First-principles data

formula & symmetry & system & functional & remark & result \\
\hline
GaFe$_{3}$O$_{6}$ & R3, No. 146 & - & PET-OMat-S (machine-learned potential) & - & G$_{VRH}$ 83.20 GPa; VRH-averaged elastic modulus E 217.5 GPa; highest phonon frequency at q = 0 for the cell used in the calculation 628.0 cm-1; ΔE$_{mix}$ vs. R$\bar{3}$c Fe$_{2}$O$_{3}$ and R$\bar{3}$c Ga$_{2}$O$_{3}$ -3.283 meV/atom; Poisson's ratio (Voigt–Reuss–Hill average) 0.307; longitudinal sound speed in the polycrystalline material 7.518 km/s \\
beta-SrSi$_{2}$ & - & potassium on the strontium site (KSr), 1 out of 10 & PBEsol & - & substitution energy E$_{sub}$ 1.90 eV \\
In$_{3}$PAs$_{2}$ & I$\bar{4}$m2, No. 119 & (100)-oriented surface, film 8.5 angstroms in thickness & r²SCAN & - & surface energy 0.61 J/m^2 \\
AlIn$_{2}$Ga$_{9}$N$_{12}$ & P31m, No. 157 & - & PBEsol & - & average electron effective mass 0.15 m₀ \\
CaN$_{2}$ & I4/mmm, No. 139 & (100)-oriented surface, film 8.9 angstroms in thickness & PBEsol & - & vacuum work function 2.59 eV \\
TiGaCl6 & - & neutral Ti vacancy in a sheet, 32-atom cell, from the pure elements & MACE-MPA-0+D3(BJ) (machine-learned potential) & - & ΔE$_{f}$ 3.24 eV \\
InGa$_{4}$PSb$_{4}$ & Cm, No. 8 & - & SevenNet-0 (machine-learned potential) & - & formation enthalpy -0.15 eV per atom \\
ordered Na$_{0.75}$Li$_{0.25}$S & P$\bar{6}$m2, No. 187 & - & PBEsol & - & formation enthalpy -0.87 eV per atom \\
B1 ZrC & - & (001)-oriented surface, film 9.4 angstroms in thickness & WC & - & mean density of states in a window of roughly ±0.2 eV centred on E$_{F}$ 0.183 states/eV per atom \\
MoP$_{2}$ & Cmc2$_{1}$, No. 36 & (010)-oriented surface, film 22.5 angstroms in thickness & PBEsol & - & vacuum work function 4.90 eV \\
K$_{2}$PdCl$_{6}$ & Fm$\bar{3}$m, No. 225 & sulfur on the chlorine site (SCl), 4.17% S substitution & AM05 & - & calculated width of the largest electronic gap close to E$_{F}$ 0.385 eV; calculated HOMO-LUMO gap 0.000 eV \\
CsSb$_{2}$Se$_{4}$ & P$\bar{1}$, No. 2 & neutral selenium-on-antimony antisite defect (SeSb) (3-fold site), 28-atom simulation cell, with respect to the elemental phases & PBEsol & doubtful & ΔE$_{f}$ 1.34 eV \\